{"formula": "YTiOF₅", "sg": "No. 107", "xc": "DFT-r2SCAN", "slope of wavenumber versus pressure for the highest mode at the Brillouin zone centre [cm⁻¹ per GPa]": 6.35, "mode Grüneisen parameter of the highest-frequency zone-center phonon": 0.65, "∂ω/∂P (highest-energy Raman-active phonon) [cm⁻¹ per GPa]": 6.35, "γ_min for Γ-point modes with ω > 50 cm⁻¹": -3.01, "bulk modulus K under hydrostatic loading [GPa]": 93, "highest Γ-point phonon frequency without LO–TO splitting [1/cm]": 909}
{"formula": "MgGa(CN₂)₂(OH)", "sg": "No. 1", "case": "gap: HSE06, wavelength: 589, thickness: 500", "xc": "an independent-particle absorption spectrum (r2SCAN, shifted to HSE06's gap)", "calculated optical absorption edge minus bandgap [eV]": 0.41, "index of refraction n for 589 nm light": 1.93, "birefringence value (Δn) at λ = 589 nm": 0.648}
{"formula": "Li₂MnF₄", "sg": "No. 59", "xc": "r2SCAN+U", "bulk modulus B0 [GPa]": 45}
{"formula": "CaHf₆TiCo₆PtSb₇As", "sg": "No. 160", "xc": "DFT-HSE06", "remark": "k-mesh untested", "BTE-calculated a-axis lattice thermal conductivity κL at T = 300 K at the HSE06 level [W/m-K]": 7.25, "κL along b at 300 K (BTE, HSE06) [W/m-K]": 7.25, "HSE06 κph(300 K) along the crystallographic c axis from the Peierls–Boltzmann equation [W/m-K]": 1.33, "average isotopically pure lattice thermal conductivity at 300 K (BTE, HSE06) [W/m-K]": 5.32, "lattice thermal conductivity along the most conductive direction at 300 K from the Boltzmann transport equation with HSE06 [W/m-K]": 7.25}
{"formula": "Ba₂AlNbO₆", "sg": "No. 225", "xc": "DFT-HSE06", "formation energy from the elements [eV per atom]": -3.03}
{"formula": "Ti₄Ta₂O₁₃", "sg": "No. 46", "xc": "r2SCANh, of the electrons alone, at long wavelengths", "refraction index": 2.504, "optical birefringence": 0.143}
{"formula": "Na5Ge2Se5", "sg": "P-1", "xc": "the Bethe-Salpeter equation (on r2SCAN's bands)", "BSE-calculated electron–hole binding energy of the lowest-lying spin-singlet exciton [eV]": 0.296, "energy of the first bright exciton relative to the lowest singlet exciton [meV]": 39, "energy of the first non-dark singlet exciton relative to the lowest singlet [meV]": 19, "total oscillator strength of the lowest bright exciton [per nm³]": 0.45, "lowest bright exciton oscillator strength for optimally polarised light [per nm³]": 1.4, "exciton singlet–triplet splitting [meV]": 169.9}
{"formula": "KInSb₃P", "sg": "No. 62", "case": "temperature: 300, bands: hse06, carriers: electrons, doping: 19", "xc": "strained cells' stresses (r2SCAN)", "longitudinal modulus M passed to AMSET [GPa]": 48}
{"formula": "BaIr2O6", "sg": "P-31m", "xc": "DFT-HSE06", "calculated band gap Eg [eV]": 1.38}
{"formula": "MgMnTeO₆", "sg": "No. 163", "xc": "Boltzmann equation in r2SCAN", "remark": "without scattering by spins", "lattice thermal conductivity anisotropy ratio κ_max/κ_min at 300 K (BTE, r2SCAN)": 2.55, "minimum principal component of κph(300 K) from the BTE at the r²SCAN level [W/m-K]": 6.36, "directionally averaged lattice contribution to the thermal conductivity at 300 K (DFT, r2SCAN) [W/m-K]": 13.0}
{"formula": "Ga₂Al₆P₆S₃", "sg": "No. 36", "case": "(010) surface plane", "xc": "DFT-r2SCAN", "specific surface energy [J/m2]": 0.74}
{"formula": "HgAl2Si3As4", "sg": "C2", "xc": "r2SCAN+rVV10", "bulk modulus B0 [GPa]": 77}
{"formula": "CuTa2O6", "sg": "Pbcn", "xc": "DFT-r2SCAN", "maximum atomic magnetic moment μ_max [Bohr magnetons]": 0.70, "saturation magnetization [T]": 0.00, "energetic preference for ferromagnetism over the lowest-lying alternative ordering [meV per magnetic atom]": -7}
{"formula": "Bi₃Co₃O₁₁", "sg": "No. 201", "xc": "DFT-r2SCAN", "average volume per atom [Å^3/atom]": 10.6}
{"formula": "Mo₂SiSe₄S₂", "sg": "No. 164", "case": "temperature: 300", "xc": "Boltzmann equation in the hybrid HSE06+D3", "remark": "relaxed again to a volume 8% smaller than its try's", "average κL at 300 K (HSE06, BTE) [W/m-K]": 33.41, "lattice thermal conductivity along the least conductive direction at 300 K (BTE, HSE06) [W/m-K]": 1.60, "ratio of κL along the most conductive direction to that along the least conductive at 300 K (Boltzmann transport, HSE06)": 30.88, "avg. phonon linewidth/frequency (300 K, BTE, HSE06) [%]": 0.40, "proportion of lattice thermal conductivity due to interband phonon tunnelling at 300 K (Boltzmann transport, HSE06) [%]": 0.37}
{"formula": "PdAs₂Se₂", "sg": "No. 166", "xc": "r2SCAN+rVV10", "average volume per atom [Å^3/atom]": 20.6}